Calculated properties

Within PBE0-D3(BJ)//ωB97X-D3(BJ), the gas-phase dissociative ionization e⁻ + BCl3(PMe3) → BCl2(PMe3) + Cl⁺ + 2 e⁻ (remark: not checked against measurements) is found to have a thermochemical threshold energy at 0 K of 17.54 eV.
An O atom (bonded to 2 Ga and 1 Zn; 3.54 Å from the defect) at interstitial H (charge -1; as a hydroxyl; nearest metals Ga at 2.3 Å, Zn at 2.4 Å, Ga at 2.7 Å, Ga at 2.8 Å and Zn at 2.9 Å) in amorphous Ga-Zn-O with Ga:Zn = 1:2 was studied in HSE06 on r2SCAN geometries (remark: such values missed their lab check; a learned potential made the glass; metals trap two of the electrons, and in HSE06 such forms are almost never as stable as charge +1), where its quadrupole coupling C_Q of ¹⁷O equals 5.64 MHz.
Within r2SCAN+rVV10, the Rh(111)/Pca2_1-Hf<sub>0.5</sub>Zr<sub>0.5</sub>O<sub>2</sub>(111)/Rh(111) junction in short circuit (6 cation planes thick, ordered alloy, fcc Rh strained to fit the film, abrupt single-domain model, polarization counted from cubic fluorite, polarized from bottom to top, with one O vacancy in the outermost layer at the top interface, one per 45 Å², neutral cell) (remark: not checked against measurements) is found to have a distance from the emptied site to the nearest Zr (after relaxation) of 2.07 Å, a distance from the emptied site to the nearest Rh (after relaxation) of 1.83 Å, a distance from the emptied site to the nearest O (after relaxation) of 2.15 Å and a distance from the emptied site to the nearest Hf (after relaxation) of 2.01 Å.
The reaction [C6H4N3]* + MoCl5 → Cl* + [C6H4N3]MoCl4 at a full inhibitor layer of benzotriazole (bound by benzotriazole + OH* → C6H4N3* + H2O; 2.1 per nm²) on amorphous SiO2 with 4.1 OH per nm² (1.45 nm² cell) was studied in HSE06-D3(BJ)//r2SCAN+rVV10 (remark: not checked against measurements; from a constrained structure, not a true saddle; one patch of a glass that a learned potential made; the slab has a lower form), where its transition-state energy (relative to the separated reactants) equals 1.10 eV and its activation barrier (from the adsorbed state) equals 2.14 eV.
gaseous C2F5CH=CH2 (name: 3,3,4,4,4-pentafluoro-1-butene) was studied in r2SCAN-D4//ωB97X-D3(BJ) (remark: not checked against measurements; the ion is at best metastable), where its anion vertical detachment energy (the anion is much stretched) equals 2.09 eV.
polar orthorhombic (Pca21) Hf0.5Zr0.5O2 with Ca on 3.12% of the cation sites and compensating vacancies on 1.56% of the O sites ((111) film at +1% biaxial strain, one quasi-random Zr16Hf15CaO63 cell, single domain, axis 1 the long one and 3 along the polarization as counted from fluorite) was studied in DFT (PBEsol) (remark: not checked against measurements), where its piezoelectric constant e33 equals -1.17 C/m², its piezoelectric constant e31 equals -1.48 C/m², its piezoelectric constant e32 equals -1.53 C/m², its piezoelectric constant e15 equals -0.25 C/m² and its piezoelectric constant e24 equals 0.70 C/m².
Within ωB97M-V//r2SCAN+rVV10, the reaction O-H* + Ru(EtCp)2 → O-Ru(EtCp)* + EtCpH (Ru(EtCp)2 = bis(ethylcyclopentadienyl)ruthenium) on a-Si<sub>2</sub>N<sub>2</sub>O (NH<sub>2</sub>: 1.7 nm⁻², OH: 3.4 nm⁻², NH: 3.4 nm⁻²) (1.18 nm² periodic slab model) (remark: not checked against measurements; its edge-sharing tetrahedra may be unusually reactive; one patch of a glass that a learned potential made; the slab has a lower form) is found to have a reaction energy (from the separated reactants to the adsorbed products) of 0.67 eV, a reaction energy (from the separated reactants to the separated products) of 2.19 eV, a reaction energy (from the separated reactants to the separated products, with the surface annealed) of 2.10 eV and a desorption energy of the gaseous product of 1.52 eV.
Within rev-vdW-DF2, the Sc_Ru defect 4.3 Å beneath the Al-terminated (100) surface of RuAl is found to have a height of Sc above the clean surface's top atoms of -4.24 Å, a displacement of Sc from the lattice site of 0.06 Å, a distance from Sc to the nearest Al of 2.76 Å, a distance from Sc to the nearest Ru of 2.84 Å, a Bader charge of Sc of 1.23 e and a largest displacement of a host atom of 0.21 Å.
A Zn atom (with a share of the trapped electrons; neighbours O at 1.98, 2.12 and 2.14 Å; nearest metal Zn at 2.57 Å; 1.67 Å from the defect) at an O vacancy (charge 0; the missing O was bonded to 1 In and 2 Zn; nearest metals Zn at 1.7 Å, Zn at 1.7 Å, In at 2.5 Å, Ga at 3.6 Å and Zn at 3.6 Å) in amorphous InGaZnO<sub>4</sub> cooled from the melt at 270 K/ps was studied in HSE06 on r2SCAN geometries (remark: such values missed their lab check; a learned potential made the glass), where its quadrupole coupling C_Q of ⁶⁷Zn equals -23.9 MHz and its field-gradient asymmetry η equals 0.25.
Within HSE06 hybrid DFT, MnP-type NiSi (crystal structure from r2SCAN, cell edges b, a, c in order of increasing length) is found to have a ballistic conductance per area (across the (111) plane) of 0.616 ×10¹⁵ S/m².
Within r2SCAN+rVV10//rev-vdW-DF2, CH<sub>3</sub>N(CH<sub>3</sub>)CH<sub>2</sub>C(CH<sub>2</sub>)O* dissociation to CH<sub>3</sub>N(CH<sub>3</sub>)CHC(CH<sub>2</sub>)O* + H* on Ni-terminated δ-Ni<sub>2</sub>Si(100) (cell axes ordered b < a < c) (remark: the same calculation in rev-vdW-DF2 missed its lab check) is found to have an activation barrier from the adsorbed reactant of 1.26 eV.
An In atom (bonded to 6 O; 3.46 Å from the defect) at an O vacancy (charge 0; the missing O was bonded to 3 In and 1 Ga; nearest metals In at 2.0 Å, In at 2.1 Å, In at 2.3 Å, Ga at 2.6 Å and In at 3.5 Å) in amorphous In-Ga-Zn-O (In:Ga:Zn = 5:1:3) was studied in LAK on r2SCAN geometries (remark: such values missed their lab check, which had only other elements; a learned potential made the glass; it may ionize in a larger cell), where its quadrupole coupling C_Q of ¹¹⁵In equals -150 MHz.
The reaction O-H* + AlMe2(OiPr) → O-AlMe2* + iPrOH (AlMe2(OiPr) = isopropoxodimethylaluminium) at a full inhibitor layer of (dimethylamino)trimethylsilane (bound by SiMe3(NMe2) + H* → SiC3H9* + C2H7N; 2.7 per nm²) on amorphous Al<sub>2</sub>O<sub>3</sub> surface bearing 7.2 OH groups per nm² (1.11 nm² periodic slab model) was studied in r2SCAN+rVV10 (remark: not checked against measurements; one patch of a glass that a learned potential made; the slab has a lower form), where its reaction energy (from the separated reactants to the adsorbed products) equals -1.32 eV and its reaction energy (from the separated reactants to the separated products) equals -0.29 eV.
Within r2SCAN with HSE06 band edges, an In-on-Al substitution in zincblende AlAs [F-43m] (chemical potentials referenced to the elemental phases) (remark: not checked against measurements) is found to have a formation energy with Fermi level in mid gap of 0.59 eV and a most stable charge with Fermi level in mid gap of 0.00 e.
Within optB88-vdW//rev-vdW-DF2, the reaction SiI2* → SiI* + I* on Si-terminated NbSi2(10-12) (remark: the same calculation in rev-vdW-DF2 missed its lab check; the surface itself rearranges) is found to have an activation barrier from the adsorbed reactant of 0.03 eV.
Interstitial Ar in anatase TiO2 [I41/amd] was studied in DD-RSH-CAM (remark: the carriers may be the host's own; a lower state may be missing; the guest may have taken a host atom's site; this method missed its lab check), where its transition level above valence band (+2/0) equals 2.79 eV and its transition level below conduction band (+2/0) equals 1.87 eV.
the solid form of Al(C<sub>2</sub>H<sub>7</sub>N)H<sub>3</sub> containing the C<sub>2</sub>H<sub>7</sub>N moiety (SMILES CNC) (molecular crystal, SG P21/c, 4 f.u./primitive cell) was studied in r2SCAN-D4//rev-vdW-DF2 (remark: the same calculation in rev-vdW-DF2 missed its lab check on differences between like compounds; melting and decomposition are ignored; this method overstates metal-organics' vapor pressures, on average over tenfold), where its log10 of the vapor pressure in Pa (25 °C) equals 0.0, its log10 of the vapor pressure in Pa (75 °C) equals 2.1, its log10 of the vapor pressure in Pa (125 °C) equals 3.7 and its sublimation temperature at a vapor pressure of 1 Torr equals 348 K.
Within HSE06 hybrid DFT, F on O's site in amorphous In-Ga-Zn oxide (In:Ga:Zn = 10:1:1) (at an O site originally bonded to In at 2.09 Å, In at 2.15 Å, In at 2.18 Å, Fermi level at the conduction band minimum, against ½F2 and ½O2) (remark: a learned potential made the glass; not checked against measurements; one site in one model) is found to have a formation energy (charge +1) of -1.43 eV.
Within B2GP-PLYP-D3(BJ)//ωB97X-D3(BJ), gaseous Rh(PF3)3 (name: tris(trifluorophosphine)rhodium) (remark: not checked against measurements) is found to have a vertical ionization energy of 8.46 eV, an adiabatic ionization energy of 7.41 eV, a vertical electron affinity of 2.62 eV, an adiabatic electron affinity of 3.50 eV and an anion vertical detachment energy of 4.57 eV.
Within r2SCAN meta-GGA, a Zn atom (bonded to 4 O; 3.08 Å from the defect) at interstitial H (charge +1; as a hydroxyl; nearest metals Zn at 2.5 Å, Zn at 2.5 Å, In at 2.7 Å, Ga at 2.9 Å and Zn at 3.0 Å) in amorphous In-Ga-Zn oxide (In:Ga:Zn = 1:3:6) (remark: such values missed their lab check; a learned potential made the glass; the structure isn't a minimum in HSE06) is found to have a quadrupole coupling C_Q of ⁶⁷Zn of 34.0 MHz and a field-gradient asymmetry η of 0.60.
Within r2SCAN+rVV10, a single Cu adatom on Co(0001) with Ta in a quarter of its top layer (remark: not checked against measurements; the added element's arrangement is assumed) is found to have a hopping diffusion barrier in the easiest direction of 0.491 eV.
Within ωB97M-V//ωB97X-D3(BJ), gaseous MoF3(NH2) (name: amidotrifluoromolybdenum) is found to have a Mo 4d share of the extra electron's orbital in the relaxed anion of 74 %, a F 2p share of the extra electron's orbital in the relaxed anion of 20 %, a share of the extra electron's orbital in the relaxed anion that lies outside the free atoms' occupied shells of 5 % and a root-mean-square radius of the extra electron's orbital in the relaxed anion of 1.3 Å.
F on O's site in amorphous In-Ga-Zn oxide (In:Ga:Zn = 1:3:2) (at an O site originally bonded to Ga at 1.85 Å, Ga at 1.87 Å, Ga at 1.89 Å, Fermi level at the conduction band minimum, against ½F2 and ½O2) was studied in DD-PBE0 (remark: a learned potential made the glass; not checked against measurements; one site in one model), where its formation energy (charge +1) equals 1.62 eV.
dissociative ionization of gaseous GeCl<sub>3</sub>(OCH<sub>2</sub>CF<sub>3</sub>) by electron impact to give rearranged GeCl<sub>2</sub>(OCH<sub>2</sub>CF<sub>3</sub>)⁺, neutral Cl and 2 outgoing electrons was studied in ωB97M-V//ωB97X-D3(BJ) (remark: not checked against measurements), where its thermochemical threshold energy at 0 K equals 11.75 eV.
An ordered monolayer of the alkyne C8H6 (R-C≡CH → RCC* + ½ H2, R = phenyl) on bare Cu(111) (3.64 molecules per nm², 1 per cell) was studied in rev-vdW-DF2, where its mean number of bonds to the surface equals 4 per molecule and its mean bond length from the molecule's C to the surface's Cu equals 2.15 Å.
A Cl interstitial in Zr<sub>2</sub>Si [I4/mcm] was studied in r2SCAN + defect scattering theory (remark: not checked against measurements), where its residual resistivity in the dilute limit (averaged over directions) equals 46.5 μΩ cm per at.%, its residual resistivity in the dilute limit (along a) equals 59.3 μΩ cm per at.% and its residual resistivity in the dilute limit (along c) equals 20.8 μΩ cm per at.%.
splitting of chemisorbed TiCl<sub>2</sub> into adsorbed TiCl and a chlorine adatom on Al-terminated Al<sub>3</sub>Ti(110) was studied in harmonic transition-state theory on rev-vdW-DF2 (remark: this method missed its lab check on barriers), where its log10 of the forward rate constant in s⁻¹ (200 °C) equals 4.0, its log10 of the forward rate constant in s⁻¹ (300 °C) equals 5.6, its log10 of the forward rate constant in s⁻¹ (400 °C) equals 6.7 and its log10 of the backward rate constant in s⁻¹ (300 °C, per site at unit coverages) equals 10.9.
gaseous WBr4 (name: tungsten tetrabromide) was studied in ωB97M-V without VV10//ωB97X-D3(BJ), where its dipole moment equals 0.01 D.
Within optB88-vdW//rev-vdW-DF2, the reaction Rh(C2H4)2(Cp)* → Rh(cyclo[CCHCHCHCH])(C2H4)2* + H* on Rh(111) precovered with 5.1 H per nm² (periodic surface cell of 1.57 square nanometres) (remark: the same calculation in rev-vdW-DF2 missed its lab check on clean surfaces' barriers; any barrier to entering the layer is left out) is found to have an energy of the transition state relative to the gas-phase reactant of -0.74 eV.
Within r2SCAN meta-GGA, a Sn-on-Ga substitution in wurtzite GaN is found to have a Bader charge of the Sn atom (defect charge +1) of 2.08 e.
Within optB88-vdW//r2SCAN+rVV10, the reaction AlMe3 → AlMe2* + Me* (AlMe3 = trimethylaluminium) at a full inhibitor layer of (dimethylamino)trimethylsilane (bound by SiMe3(NMe2) → SiC5H14N* + ½ H2; 2.0 per nm²), less one molecule per cell, on clean tungsten (110) surface (1.48 nm² periodic slab model) (remark: not checked against measurements) is found to have a transition-state energy (relative to the separated reactants) of -1.76 eV, an activation barrier (from the adsorbed state) of 0.06 eV and a reaction energy (from the separated reactants to the adsorbed products) of -2.20 eV.
Within rev-vdW-DF2 with HSE06 band edges, Sb on Si's site in Si2CN4 [Aea2] (with the pure elements as reservoirs) (remark: not converged with the cell's size; not checked against measurements) is found to have a formation energy with Fermi level in mid gap of 4.35 eV and a most stable charge with Fermi level in mid gap of -1 e.